Relaxed structures from a DFT study of Sb on Ge's site at the 90° Shockley partial in Ge (Fd-3m)

They can include metastable forms and reference structures, such as a clean host or a free molecule. Learned potentials proposed many of the starting structures, and made any amorphous part.

The defect in the dipole's cell (Ge575Sb, net moment 1 μB), relaxed in r2SCAN:
576
Lattice="19.6666 -19.7399 -0.006 21.9507 19.7399 -0.0039 0 0 16.0607" pbc="T T T"
Ge 17.186 -13.558 0.043
Ge 24.106 -13.559 0.038
Ge 19.498 -12.737 0.034
Ge 26.372 -12.69 0.029
Ge 12.454 -10.283 0.032
Ge 19.461 -10.275 -0.007
Ge 14.793 -9.449 -0.004
Ge 10.131 -6.041 0.048
Ge 32.071 6.049 0.043
Ge 34.406 6.952 0.044
Ge 27.413 9.459 -0.001
Ge 22.746 10.283 -0.006
Ge 29.754 10.288 0.028
Ge 15.837 12.699 0.029
Ge 22.713 12.745 0.035
Ge 18.105 13.568 0.036
Ge 25.025 13.567 0.045
Ge 21.939 -16.856 0.094
Ge 17.291 -16.019 0.082
Ge 7.801 -6.947 0.052
Ge 10.12 -3.518 0.07
Ge 33.155 -3.011 0.099
Ge 5.278 -2.869 0.111
Ge 36.934 2.879 0.092
Ge 9.04 3.03 0.115
Ge 32.076 3.525 0.063
Ge 4.541 3.728 0.098
Ge 18.008 16.021 0.089
Ge 24.923 16.028 0.088
Ge 20.277 16.865 0.092
Ge 39.628 -0.413 0.17
Ge 2.591 0.423 0.192
Ge 37.269 0.417 0.223
Ge 4.944 -0.409 0.262
Ge 32.672 -0.635 0.505
Ge 9.489 0.652 0.545
Ge 30.314 -0.65 1.539
Ge 11.862 0.669 1.492
Ge 16.441 -0.414 1.77
Ge 18.799 0.414 1.838
Ge 25.709 0.429 1.818
Ge 29.775 -10.225 1.94
Ge 32.086 -7.091 1.938
Ge 25.224 -6.991 1.946
Ge 20.66 -6.163 1.947
Ge 27.524 -6.187 1.925
Ge 20.767 -3.702 1.909
Ge 27.578 -3.749 1.893
Ge 13.727 -3.628 1.899
Ge 29.889 -3.038 1.878
Ge 16.129 -2.863 1.896
Ge 23.097 -2.86 1.904
Ge 23.363 -0.405 1.857
Ge 19.096 2.866 1.894
Ge 26.062 2.876 1.908
Ge 12.307 3.05 1.864
Ge 21.428 3.709 1.909
Ge 28.465 3.65 1.92
Ge 14.619 3.756 1.879
Ge 14.678 6.195 1.921
Ge 21.542 6.171 1.946
Ge 16.979 6.998 1.943
Ge 10.121 7.101 1.939
Ge 12.432 10.235 1.945
Ge 20.665 -13.561 2.048
Ge 15.996 -12.744 2.044
Ge 22.957 -12.731 2.039
Ge 15.97 -10.271 2.008
Ge 22.916 -10.276 1.995
Ge 18.299 -9.454 1.996
Ge 11.288 -9.421 2.04
Ge 25.207 -9.435 1.984
Ge 18.331 -6.989 1.955
Ge 11.303 -6.911 2.043
Ge 34.356 -6.243 2.033
Ge 13.661 -6.114 1.958
Ge 28.539 6.132 1.968
Ge 7.851 6.257 2.048
Ge 30.901 6.923 2.039
Ge 23.872 6.998 1.958
Ge 17.001 9.443 1.982
Ge 30.919 9.432 2.039
Ge 23.908 9.463 1.997
Ge 19.292 10.285 1.994
Ge 26.237 10.281 2.011
Ge 19.255 12.74 2.037
Ge 26.214 12.753 2.047
Ge 21.548 13.571 2.047
Ge 18.484 -16.847 2.096
Ge 20.774 -16.017 2.092
Ge 13.67 -13.586 2.059
Ge 6.589 -6.146 2.065
Ge 34.296 -3.81 2.089
Ge 6.51 -3.671 2.103
Ge 36.521 -2.885 2.096
Ge 8.828 -2.768 2.116
Ge 33.38 2.775 2.1
Ge 5.691 2.896 2.115
Ge 35.7 3.679 2.087
Ge 7.912 3.826 2.11
Ge 21.443 16.027 2.092
Ge 23.733 16.857 2.103
Ge 1.476 -0.418 2.189
Ge 40.745 0.429 2.17
Ge 36.156 -0.433 2.255
Ge 6.058 0.445 2.291
Ge 33.768 0.327 2.434
Ge 8.435 -0.325 2.481
Ge 12.925 -0.311 3.576
Ge 29.27 0.321 3.626
Ge 26.869 -0.414 3.778
Ge 15.321 0.426 3.751
Ge 28.63 -9.442 3.95
Ge 28.63 -7.024 3.936
Ge 30.945 -6.32 3.934
Ge 24.113 -6.146 3.949
Ge 30.949 -3.918 3.905
Ge 17.277 -3.698 3.91
Ge 24.215 -3.688 3.912
Ge 19.636 -2.873 3.913
Ge 26.532 -2.861 3.892
Ge 12.557 -2.76 3.898
Ge 19.913 -0.418 3.856
Ge 22.261 0.43 3.869
Ge 29.644 2.773 3.91
Ge 15.667 2.872 3.879
Ge 22.559 2.884 3.914
Ge 17.985 3.697 3.904
Ge 24.919 3.711 3.922
Ge 11.258 3.933 3.897
Ge 18.091 6.156 3.945
Ge 11.262 6.335 3.934
Ge 13.577 7.037 3.934
Ge 19.5 -12.735 4.049
Ge 26.374 -12.688 4.044
Ge 12.455 -10.28 4.046
Ge 19.464 -10.273 4.008
Ge 26.34 -10.254 3.996
Ge 14.794 -9.447 4.011
Ge 21.775 -9.445 3.998
Ge 14.823 -6.963 3.971
Ge 21.804 -6.985 3.959
Ge 17.176 -6.164 3.957
Ge 25.026 6.176 3.963
Ge 20.402 6.995 3.957
Ge 27.379 6.978 3.98
Ge 13.579 9.455 3.954
Ge 20.435 9.454 3.996
Ge 27.412 9.46 4.016
Ge 15.869 10.266 3.993
Ge 22.746 10.283 4.009
Ge 29.752 10.293 4.045
Ge 15.837 12.7 4.039
Ge 22.715 12.744 4.048
Ge 18.105 13.568 4.049
Ge 21.943 -16.854 4.107
Ge 17.294 -16.017 4.095
Ge 17.188 -13.556 4.057
Ge 24.108 -13.557 4.053
Ge 7.799 -6.943 4.068
Ge 10.131 -6.04 4.063
Ge 10.119 -3.517 4.086
Ge 33.17 -3.014 4.111
Ge 5.28 -2.87 4.124
Ge 36.938 2.879 4.104
Ge 9.039 3.029 4.13
Ge 32.088 3.529 4.07
Ge 4.544 3.73 4.112
Ge 32.077 6.051 4.055
Ge 34.409 6.956 4.058
Ge 25.026 13.566 4.06
Ge 18.008 16.021 4.098
Ge 24.925 16.027 4.101
Ge 20.278 16.865 4.105
Ge 39.636 -0.412 4.183
Ge 2.601 0.426 4.197
Ge 37.281 0.419 4.234
Ge 4.95 -0.409 4.272
Ge 32.723 -0.633 4.526
Ge 9.487 0.652 4.562
Ge 11.86 0.668 5.508
Ge 30.363 -0.646 5.555
Ge 16.438 -0.414 5.785
Ge 25.764 0.422 5.815
Ge 27.53 -6.179 5.939
Ge 20.773 -3.699 5.923
Ge 27.591 -3.739 5.906
Ge 13.726 -3.628 5.915
Ge 29.905 -3.03 5.891
Ge 16.128 -2.863 5.911
Ge 23.106 -2.856 5.916
Ge 23.399 -0.404 5.861
Ge 18.794 0.416 5.853
Ge 19.095 2.867 5.91
Ge 26.075 2.873 5.919
Ge 12.306 3.049 5.88
Ge 28.479 3.637 5.928
Ge 21.427 3.711 5.924
Ge 14.618 3.756 5.895
Ge 14.678 6.195 5.937
Ge 15.973 -10.268 6.023
Ge 22.92 -10.273 6.01
Ge 29.776 -10.223 5.955
Ge 18.303 -9.451 6.01
Ge 25.21 -9.43 5.999
Ge 32.087 -7.085 5.952
Ge 18.334 -6.986 5.969
Ge 25.23 -6.985 5.961
Ge 20.664 -6.16 5.961
Ge 34.36 -6.246 6.046
Ge 13.661 -6.113 5.973
Ge 28.545 6.123 5.98
Ge 21.541 6.172 5.962
Ge 30.904 6.926 6.05
Ge 16.979 6.998 5.957
Ge 23.871 6.999 5.974
Ge 10.121 7.103 5.954
Ge 17.001 9.442 5.995
Ge 23.907 9.464 6.013
Ge 12.433 10.24 5.96
Ge 19.293 10.283 6.008
Ge 26.236 10.282 6.028
Ge 19.257 12.738 6.048
Ge 18.491 -16.844 6.107
Ge 20.78 -16.014 6.105
Ge 13.676 -13.58 6.073
Ge 20.669 -13.558 6.062
Ge 16.001 -12.74 6.059
Ge 22.961 -12.728 6.054
Ge 11.288 -9.42 6.055
Ge 11.303 -6.91 6.058
Ge 6.588 -6.145 6.082
Ge 34.306 -3.816 6.099
Ge 6.509 -3.67 6.12
Ge 36.53 -2.886 6.109
Ge 8.827 -2.768 6.133
Ge 33.39 2.782 6.108
Ge 5.689 2.896 6.131
Ge 35.709 3.686 6.098
Ge 7.91 3.826 6.126
Ge 7.851 6.258 6.063
Ge 30.919 9.434 6.052
Ge 26.213 12.755 6.064
Ge 21.55 13.569 6.06
Ge 21.447 16.025 6.102
Ge 23.737 16.857 6.114
Ge 1.496 -0.417 6.195
Ge 40.776 0.435 6.168
Ge 36.186 -0.431 6.267
Ge 6.052 0.445 6.308
Ge 33.809 0.342 6.447
Ge 8.431 -0.325 6.498
Ge 12.924 -0.311 7.592
Ge 29.31 0.308 7.667
Ge 26.895 -0.413 7.799
Ge 15.32 0.426 7.766
Ge 30.946 -6.313 7.95
Ge 30.954 -3.91 7.923
Ge 17.279 -3.697 7.924
Ge 24.222 -3.685 7.926
Ge 19.638 -2.873 7.925
Ge 26.541 -2.857 7.907
Ge 12.556 -2.761 7.914
Ge 19.919 -0.418 7.862
Ge 22.271 0.428 7.868
Ge 29.653 2.769 7.926
Ge 15.667 2.872 7.894
Ge 22.562 2.882 7.926
Ge 17.985 3.698 7.92
Ge 24.924 3.707 7.931
Ge 11.257 3.933 7.912
Ge 11.262 6.335 7.949
Ge 13.576 7.038 7.949
Ge 19.467 -10.269 8.023
Ge 26.341 -10.252 8.011
Ge 14.796 -9.445 8.026
Ge 21.777 -9.442 8.012
Ge 28.63 -9.439 7.965
Ge 14.824 -6.961 7.985
Ge 21.807 -6.983 7.973
Ge 28.632 -7.019 7.951
Ge 17.178 -6.163 7.971
Ge 24.117 -6.143 7.964
Ge 18.09 6.157 7.961
Ge 25.028 6.173 7.975
Ge 20.401 6.996 7.973
Ge 27.383 6.972 7.991
Ge 13.579 9.458 7.969
Ge 20.434 9.456 8.012
Ge 27.414 9.456 8.03
Ge 15.872 10.262 8.008
Ge 22.745 10.284 8.025
Ge 15.842 12.694 8.05
Ge 21.94 -16.854 8.123
Ge 17.305 -16.01 8.108
Ge 17.195 -13.55 8.07
Ge 24.108 -13.557 8.068
Ge 19.505 -12.73 8.063
Ge 26.374 -12.687 8.059
Ge 12.457 -10.277 8.06
Ge 7.799 -6.946 8.084
Ge 10.13 -6.041 8.079
Ge 10.118 -3.518 8.101
Ge 33.18 -3.009 8.114
Ge 5.278 -2.868 8.141
Ge 36.952 2.889 8.113
Ge 9.039 3.03 8.145
Ge 32.092 3.542 8.071
Ge 4.542 3.73 8.128
Ge 32.08 6.06 8.066
Ge 34.414 6.96 8.071
Ge 29.753 10.29 8.061
Ge 22.713 12.746 8.065
Ge 18.111 13.562 8.061
Ge 25.024 13.568 8.076
Ge 18.021 16.013 8.104
Ge 24.923 16.029 8.118
Ge 20.289 16.863 8.115
Ge 39.685 -0.411 8.177
Ge 2.591 0.424 8.219
Ge 37.356 0.436 8.209
Ge 4.944 -0.408 8.292
Ge 32.737 -0.626 8.503
Ge 9.485 0.652 8.578
Ge 11.859 0.668 9.524
Ge 30.389 -0.629 9.637
Ge 16.442 -0.414 9.797
Ge 25.747 0.421 9.819
Ge 20.773 -3.698 9.936
Ge 27.593 -3.735 9.924
Ge 13.727 -3.628 9.929
Ge 29.908 -3.018 9.909
Ge 16.129 -2.863 9.925
Ge 23.105 -2.857 9.929
Ge 23.388 -0.405 9.87
Ge 18.801 0.415 9.863
Ge 19.096 2.867 9.923
Ge 26.073 2.87 9.932
Ge 12.306 3.049 9.895
Ge 28.478 3.635 9.939
Ge 21.429 3.709 9.936
Ge 14.618 3.756 9.91
Ge 15.977 -10.262 10.038
Ge 22.919 -10.273 10.025
Ge 29.776 -10.222 9.969
Ge 18.305 -9.448 10.025
Ge 25.21 -9.43 10.014
Ge 32.085 -7.081 9.969
Ge 18.335 -6.984 9.984
Ge 25.23 -6.984 9.976
Ge 20.664 -6.16 9.975
Ge 27.53 -6.176 9.955
Ge 13.662 -6.113 9.988
Ge 28.546 6.121 9.994
Ge 14.678 6.195 9.952
Ge 21.542 6.171 9.976
Ge 16.978 6.999 9.974
Ge 23.872 6.997 9.987
Ge 10.121 7.103 9.969
Ge 17 9.444 10.013
Ge 23.907 9.463 10.027
Ge 12.433 10.242 9.976
Ge 19.292 10.284 10.025
Ge 26.237 10.28 10.041
Ge 18.486 -16.845 10.126
Ge 20.776 -16.016 10.123
Ge 13.687 -13.565 10.087
Ge 20.667 -13.559 10.078
Ge 16.01 -12.732 10.073
Ge 22.959 -12.729 10.07
Ge 11.289 -9.421 10.07
Ge 11.303 -6.911 10.073
Ge 34.366 -6.255 10.057
Ge 6.587 -6.146 10.097
Ge 34.323 -3.825 10.09
Ge 6.508 -3.67 10.136
Ge 36.549 -2.898 10.115
Ge 8.826 -2.768 10.148
Ge 33.414 2.818 10.097
Ge 5.689 2.897 10.147
Ge 35.728 3.707 10.109
Ge 7.91 3.826 10.141
Ge 7.851 6.258 10.079
Ge 30.906 6.918 10.067
Ge 30.921 9.43 10.069
Ge 19.256 12.739 10.067
Ge 26.213 12.754 10.078
Ge 21.548 13.571 10.078
Ge 21.444 16.027 10.122
Ge 23.734 16.858 10.134
Ge 1.482 -0.417 10.222
Ge 36.301 -0.436 10.229
Ge 40.755 0.431 10.203
Ge 6.052 0.445 10.325
Ge 33.995 0.404 10.274
Ge 8.43 -0.325 10.514
Ge 12.926 -0.311 11.606
Ge 29.214 0.319 11.683
Ge 26.832 -0.416 11.823
Ge 15.323 0.426 11.78
Ge 30.931 -3.921 11.942
Ge 17.279 -3.698 11.939
Ge 24.211 -3.691 11.941
Ge 19.638 -2.874 11.939
Ge 26.526 -2.865 11.923
Ge 12.557 -2.761 11.928
Ge 19.918 -0.419 11.877
Ge 22.268 0.428 11.882
Ge 29.633 2.765 11.946
Ge 15.668 2.872 11.908
Ge 22.561 2.882 11.94
Ge 17.986 3.697 11.934
Ge 24.922 3.707 11.944
Ge 11.258 3.933 11.927
Ge 19.464 -10.273 12.038
Ge 26.337 -10.256 12.026
Ge 14.795 -9.447 12.041
Ge 21.774 -9.447 12.028
Ge 28.627 -9.446 11.98
Ge 14.823 -6.963 12.001
Ge 21.802 -6.987 11.988
Ge 28.622 -7.028 11.967
Ge 30.937 -6.324 11.97
Ge 17.177 -6.164 11.986
Ge 24.111 -6.149 11.979
Ge 18.091 6.156 11.976
Ge 25.028 6.173 11.99
Ge 11.262 6.335 11.964
Ge 13.577 7.037 11.964
Ge 20.402 6.994 11.988
Ge 27.382 6.973 12.004
Ge 13.578 9.456 11.983
Ge 20.435 9.455 12.028
Ge 27.413 9.457 12.044
Ge 15.869 10.266 12.026
Ge 22.746 10.283 12.04
Ge 21.939 -16.855 12.14
Ge 17.295 -16.016 12.127
Ge 17.19 -13.555 12.088
Ge 24.106 -13.558 12.084
Ge 19.501 -12.735 12.08
Ge 26.372 -12.689 12.075
Ge 12.455 -10.282 12.076
Ge 7.8 -6.946 12.099
Ge 10.131 -6.041 12.094
Ge 10.119 -3.518 12.116
Ge 33.191 -3.112 12.126
Ge 36.937 2.887 12.135
Ge 32.091 3.504 12.089
Ge 4.541 3.729 12.143
Ge 32.082 6.036 12.08
Ge 34.412 6.953 12.087
Ge 29.753 10.289 12.075
Ge 15.838 12.701 12.073
Ge 22.713 12.745 12.08
Ge 18.107 13.565 12.081
Ge 25.024 13.567 12.091
Ge 18.013 16.016 12.13
Ge 24.922 16.028 12.134
Ge 20.281 16.866 12.138
Ge 5.278 -2.869 12.157
Ge 39.644 -0.411 12.219
Ge 2.591 0.424 12.238
Ge 9.039 3.03 12.161
Ge 4.944 -0.408 12.309
Ge 37.293 0.427 12.27
Sb 32.643 -0.553 12.386
Ge 9.487 0.652 12.592
Ge 11.861 0.668 13.538
Ge 30.162 -0.642 13.702
Ge 16.442 -0.414 13.812
Ge 25.719 0.426 13.847
Ge 27.564 -3.76 13.94
Ge 13.728 -3.629 13.944
Ge 29.875 -3.051 13.936
Ge 16.13 -2.863 13.94
Ge 23.1 -2.859 13.946
Ge 23.37 -0.405 13.893
Ge 18.801 0.414 13.879
Ge 19.096 2.866 13.938
Ge 12.307 3.049 13.909
Ge 14.619 3.755 13.925
Ge 22.914 -10.279 14.041
Ge 29.775 -10.224 13.985
Ge 18.301 -9.453 14.041
Ge 25.203 -9.439 14.03
Ge 32.084 -7.09 13.985
Ge 18.332 -6.988 13.999
Ge 25.216 -6.997 13.992
Ge 20.661 -6.163 13.991
Ge 27.515 -6.196 13.972
Ge 13.662 -6.114 14.004
Ge 20.769 -3.701 13.952
Ge 26.063 2.873 13.95
Ge 28.467 3.643 13.957
Ge 21.429 3.709 13.952
Ge 28.542 6.126 14.01
Ge 14.678 6.195 13.966
Ge 21.542 6.171 13.991
Ge 16.979 6.998 13.988
Ge 23.872 6.997 14.002
Ge 10.121 7.101 13.984
Ge 17 9.443 14.028
Ge 23.908 9.463 14.042
Ge 12.432 10.236 13.99
Ge 19.292 10.284 14.04
Ge 18.483 -16.847 14.144
Ge 20.774 -16.018 14.139
Ge 13.674 -13.58 14.105
Ge 20.664 -13.562 14.094
Ge 15.999 -12.741 14.09
Ge 22.956 -12.733 14.085
Ge 15.972 -10.269 14.054
Ge 11.288 -9.423 14.085
Ge 11.303 -6.912 14.088
Ge 34.357 -6.248 14.083
Ge 6.588 -6.146 14.111
Ge 36.533 -2.889 14.141
Ge 33.383 2.799 14.15
Ge 35.707 3.687 14.133
Ge 7.85 6.257 14.094
Ge 30.906 6.913 14.078
Ge 30.921 9.426 14.081
Ge 26.237 10.28 14.056
Ge 19.255 12.74 14.084
Ge 26.213 12.753 14.093
Ge 21.548 13.57 14.094
Ge 21.442 16.027 14.139
Ge 23.733 16.857 14.149
Ge 34.31 -3.815 14.157
Ge 6.509 -3.67 14.151
Ge 8.827 -2.768 14.163
Ge 1.479 -0.418 14.239
Ge 40.75 0.43 14.223
Ge 5.689 2.896 14.162
Ge 7.911 3.826 14.156
Ge 36.167 -0.438 14.29
Ge 6.053 0.444 14.34
Ge 8.432 -0.325 14.529
Ge 33.797 0.366 14.538
Ge 12.927 -0.311 15.621
Ge 29.153 0.346 15.737
Ge 15.324 0.425 15.795
Ge 26.519 -2.87 15.942
Ge 12.558 -2.761 15.943
Ge 19.912 -0.419 15.897
Ge 26.793 -0.418 15.853
Ge 22.26 0.428 15.907
Ge 15.668 2.872 15.924
Ge 17.986 3.697 15.949
Ge 11.258 3.933 15.942
Ge 26.337 -10.257 16.042
Ge 21.772 -9.449 16.044
Ge 28.627 -9.447 15.996
Ge 14.822 -6.964 16.016
Ge 21.798 -6.989 16.005
Ge 28.624 -7.029 15.982
Ge 30.94 -6.329 15.982
Ge 17.176 -6.165 16.002
Ge 24.107 -6.151 15.996
Ge 30.939 -3.929 15.958
Ge 17.277 -3.699 15.955
Ge 24.204 -3.694 15.959
Ge 19.636 -2.875 15.956
Ge 29.621 2.783 15.966
Ge 22.558 2.882 15.958
Ge 24.918 3.71 15.963
Ge 18.091 6.156 15.991
Ge 25.027 6.175 16.006
Ge 11.262 6.335 15.979
Ge 13.577 7.036 15.979
Ge 20.402 6.994 16.003
Ge 27.381 6.976 16.021
Ge 13.579 9.455 16
Ge 20.435 9.455 16.043
Ge 15.869 10.265 16.041
